{"formula": "SiO2 on Si0.5Ge0.5(001) coherently strained to Si", "case": "Si dangling bond (backed by two Si and one Ge, a model of the Pb1 centre) near the interface, 1.0 Å into the Si0.5Ge0.5 from interface 1, total charge 0, reaction: Si• + HF → Si-F + H", "xc": "r2SCAN+rVV10", "remark": "one path at one site in one model; a route with other bond changes is lower; the released atom ends up bonded, not free; not checked against measurements", "energy of the transition state relative to the neutral dangling bond alone and HF in the gas [eV]": 1.34}
{"formula": "ZrO2-on-SiO2 dielectric stack on the (001) surface of silicon", "case": "Si atom (bonded to 3 Si at 2.35 to 2.42 Å; 0.0 Å from the defect's centre; 0.4 Å into the Si from the Si/SiO2 interface at the channel's lower face) at a Si dangling bond (backed by three Si) (charge -1; 0.4 Å into the Si from the Si/SiO2 interface at the channel's lower face) in a stack", "xc": "HSE06 ΔSCF", "remark": "atoms' shifts narrowly missed their lab check; one small model of the interface; the frozen core made Si's shifts 12% too large in test molecules", "core-level Si 2p binding-energy shift (relative to the mean line inside the Si without the defect) [eV]": -1.42}
{"formula": "TiN", "sg": "Fm-3m, #225", "case": "ordered alloy formed by replacing 1 out of every 8 N atoms with C, neutral Ti8N7C cell of symmetry Fm-3m, in tension along [100], other stresses relaxed", "xc": "r2SCAN", "volume change (at 1% tensile strain) [%]": 0.6, "volume change (at 2.5% tensile strain) [%]": 1.6, "volume change (at 5% tensile strain) [%]": 3.3, "volume change (at 7.5% tensile strain) [%]": 4.9, "volume change (at 10% tensile strain) [%]": 6.6, "volume change (at 12.5% tensile strain) [%]": 8.3}
{"formula": "shorted capacitor of wurtzite Al0.67Sc0.33N (0001) on Pt(111) and under Ti(0001)", "case": "8 cation planes thick, ordered alloy with zigzag chains of the rarer cation, fcc Pt and hcp Ti strained to fit the film, single domain, polarized away from the top interface, planes counted from the interface that the polarization points away from", "xc": "r2SCAN+rVV10", "remark": "not checked against measurements; an electrode reconstructed; an interface reacted", "density of states at the Fermi level in cation plane 1 [per eV per cation]": 0.097, "density of states at the Fermi level in cation plane 2 [per eV per cation]": 0.0076, "density of states at the Fermi level in cation plane 3 [per eV per cation]": 0.00070, "density of states at the Fermi level in cation plane 4 [per eV per cation]": 0.00013, "density of states at the Fermi level in cation plane 5 [per eV per cation]": 0.00026, "density of states at the Fermi level in cation plane 6 [per eV per cation]": 0.00067}
{"formula": "aqueous conversion of [Zr(HPO4)2(OH)(H2O)2]⁻ (pentagonal bipyramidal, singlet, ligand bound by 4 phosphoryl O, protonated at phosphoryl O ×2) to [Zr(HPO4)2(OH)(H2O)4]⁻ (dodecahedral, singlet, ligand bound by 3 phosphoryl O, protonated at phosphoryl O ×2)", "case": "balanced by liquid water; ligand, in any protonation state: phosphate", "xc": "ωB97M-V/SMD//B3LYP-D4 with 12 explicit outer waters and a learned potential's vibrations", "remark": "not checked against measurements; unsure by about 10 kJ/mol", "standard Gibbs energy change at 25 °C [kJ/mol]": 7.0}
{"formula": "N dangling bond (backed by two Si) with added H near the interface of Si3N4 on the polar faces of GaN", "case": "interface 1, GaN (0001) (Ga face)/amorphous Si3N4, d = 2.7 Å into the Si3N4", "xc": "r2SCAN", "remark": "one site in one model; shallow levels aren't counted; a lower structure may be missing; a form with H as a separate proton is probably lower", "stable charge across the gap of GaN [e]": 0.00}
{"formula": "an O vacancy with added 2 F near the interface of amorphous La2O3 on amorphous SiO2", "case": "0.5 Å into the amorphous La2O3 from interface 1", "xc": "HISS", "remark": "one site in one model; the same calculation in HSE06 missed its lab check", "transition level above valence band of amorphous La2O3 (0/-2) [eV]": 4.19}
{"formula": "the reaction SiH3CH3* → CH3* + SiH3* on Si-terminated CoSi2(111) precovered with 2.7 Me-amd per nm²", "case": "1.49 nm² cell, Me-amd: N,N'-dimethylacetamidinate", "xc": "optB88-vdW//rev-vdW-DF2", "remark": "the same calculation in rev-vdW-DF2 missed its lab check on clean surfaces' barriers; the layer has a lower arrangement that the search missed; counts from the reactant's rearranged layer; the top may be too high, as its layer is in a higher form than the reactant's; the barrier may be too low, as DFT didn't follow the whole path", "energy of the transition state relative to the gas-phase reactant [eV]": 1.64}